Simulation summary

When the elementary step CH3NC(CH)O* + * → CH3NC(C)O* + H* on Ru(10-11) is calculated with RPBE//rev-vdW-DF2 (remark: not checked against measurements), the reaction energy (each species adsorbed separately) is -0.31 eV.
We ran optB88-vdW//rev-vdW-DF2 on the reaction CH2CCHCCH* → CHCCHCCH* + H* on Mo(321) (remark: not checked against measurements) and found that its reaction energy (each species adsorbed separately) is -0.40 eV.
When the reaction O-[C6H15Si]* + HfCp(NMe2)3 → O-Hf(C5H5)(NMe2)2* + [C6H15Si]NMe2 (HfCp(NMe2)3 = (cyclopentadienyl)tris(dimethylamido)hafnium) at a full inhibitor layer of butyl(dimethylamino)dimethylsilane (bound by SiMe2(nBu)(NMe2) + H* → SiC6H15* + C2H7N; 2.1 per nm²), less one molecule per cell, on a-SiO2 with an OH site density of 4.1 sites/nm² (1.45 nm² of surface per supercell) is calculated with r2SCAN+rVV10 (remark: not checked against measurements; one patch of a glass that a learned potential made; the separated products may be too high; the slab has a lower form), the reaction energy (from the separated reactants to the separated products) is -0.45 eV.